| Crystal | Symmetry | System | Theory | Result |
|---|---|---|---|---|
| TiMoS3Se | R3m | - | rVV10 | lowest q = 0 optical phonon frequency ν_opt (minus sign if imaginary) 29.04 cm-1 |
| LiC2N3 | Cmcm | - | rVV10 | bulk modulus 35 GPa |
| BaTiPb2O6 | P4mm | - | DFT-PBEsol | V/N 15 Å³/atom |
| Pd4NiAgSn2 | Pmmm | - | DFT-PBEsol | V/N 16 Å³/atom |
| CrCoPt6 | P4mm | (001) biaxial strain, ε = +1% | DFT-r2SCAN | V/N 15 Å³/atom |
| MgZnGa2Al2O8 | Imm2 | (001) biaxial strain, ε = -1.5% | PBEsol+U | calculated bandgap 3.7 eV |
| MnAl2B2 | P4/mbm | - | optB86b-vdW | V/N 10 Å³/atom |
| Zn2SeS | Pmc21 | - | DFT-r2SCAN | V/N 21 Å³/atom |